First-principles data

crystal & space group & case & functional & remark & result & measured \\
\hline
ZnTe & P4$_2$/mnm, tetragonal & sheared by +3% between the [110] and [001] axes & DFT (PBEsol) & - & strong optical absorption onset E$_{onset}$ at 10 μm⁻¹ 2.565 eV; spectral reflectance at 589 nm 29.75 %; n(589 nm) 3.381; extinction coefficient k at 589 nm 0.238; n(193 nm) 1.248; extinction coefficient k at 193 nm 2.366 & unstrained ZnTe (cubic, point group -43m, F-43m): refractive index 3.01 (single crystal, at 616 nm) \\
BaGa$_4$O$_7$ & Pmn2$_1$, orthorhombic & - & HSE06 hybrid DFT & - & strong optical absorption onset E$_{onset}$ at 10 μm⁻¹ 5.270 eV; spectral reflectance at 589 nm 7.686 %; n(589 nm) 1.767; extinction coefficient k at 589 nm 0.000; n(193 nm) 2.009; extinction coefficient k at 193 nm 0.311 & - \\
ordered Sn$_{0.25}$Ge$_{0.5}$Si$_{0.25}$S$_2$ & P$\bar{4}$, tetragonal & - & DFT (PBEsol) & - & strong optical absorption onset E$_{onset}$ at 10 μm⁻¹ 2.692 eV; spectral reflectance at 589 nm 24.79 %; n(589 nm) 2.984; extinction coefficient k at 589 nm 0.000; n(193 nm) 2.211; extinction coefficient k at 193 nm 1.816 & - \\
Zr$_2$SOH$_2$Br$_2$ & Pm, monoclinic & sheared by +3.6% between the [100] and [010] axes & r²SCAN+rVV10 & - & strong optical absorption onset E$_{onset}$ at 10 μm⁻¹ 2.964 eV; spectral reflectance at 589 nm 21.71 %; n(589 nm) 2.745; extinction coefficient k at 589 nm 0.000; n(193 nm) 2.131; extinction coefficient k at 193 nm 1.767 & - \\
Nb2O5 & Pnma & - & DFT (PBEsol) & - & strong optical absorption onset E$_{onset}$ at 10 μm⁻¹ 3.870 eV; spectral reflectance at 589 nm 16.02 %; n(589 nm) 2.335; extinction coefficient k at 589 nm 0.000; n(193 nm) 1.907; extinction coefficient k at 193 nm 1.210 & Nb2O5 (B, C2/c): refractive index 2.64 (at 632.8 nm) \\
PbMgSe2 & Pmc21 & - & HSE06 hybrid DFT & - & strong optical absorption onset E$_{onset}$ at 10 μm⁻¹ 3.164 eV; spectral reflectance at 589 nm 20.13 %; n(589 nm) 2.627; extinction coefficient k at 589 nm 0.000; n(193 nm) 1.838; extinction coefficient k at 193 nm 1.629 & - \\
ordered Mg$_{0.4}$Hg$_{0.6}$S & I$\bar{4}$m2, tetragonal & - & HSE06 hybrid DFT & - & strong optical absorption onset E$_{onset}$ at 10 μm⁻¹ 2.946 eV; spectral reflectance at 589 nm 22.19 %; n(589 nm) 2.756; extinction coefficient k at 589 nm 0.244; n(193 nm) 2.413; extinction coefficient k at 193 nm 0.715 & - \\
In$_2$CaF$_4$ & I4/mmm, tetragonal & - & rev-vdW-DF2 & - & strong optical absorption onset E$_{onset}$ at 10 μm⁻¹ 2.347 eV; spectral reflectance at 589 nm 27.65 %; n(589 nm) 3.218; extinction coefficient k at 589 nm 0.004; n(193 nm) 0.979; extinction coefficient k at 193 nm 0.801 & - \\
AuTlI$_4$ & C2/m, monoclinic & at 2 GPa & r2SCAN meta-GGA & - & strong optical absorption onset E$_{onset}$ at 10 μm⁻¹ 1.181 eV; spectral reflectance at 589 nm 29.09 %; n(589 nm) 1.992; extinction coefficient k at 589 nm 1.511; n(193 nm) 1.442; extinction coefficient k at 193 nm 1.617 & - \\
Rb$_2$SnSeTe & P2$_1$/m, monoclinic & - & HSE06 hybrid DFT & doubtful & strong optical absorption onset E$_{onset}$ at 10 μm⁻¹ 2.012 eV; spectral reflectance at 589 nm 31.50 % & - \\
Sr2CuP2O8 & C2/m & - & PBEsol0 & - & strong optical absorption onset E$_{onset}$ at 10 μm⁻¹ 5.468 eV; spectral reflectance at 589 nm 5.206 %; n(589 nm) 1.591; extinction coefficient k at 589 nm 0.000; n(193 nm) 1.595; extinction coefficient k at 193 nm 0.061 & - \\
SrPbSn2O6 & I-42m & +3% biaxial strain in the (100) plane & LAK & - & strong optical absorption onset E$_{onset}$ at 10 μm⁻¹ 3.966 eV; spectral reflectance at 589 nm 14.37 %; n(589 nm) 2.221; extinction coefficient k at 589 nm 0.000; n(193 nm) 2.111; extinction coefficient k at 193 nm 1.031 & - \\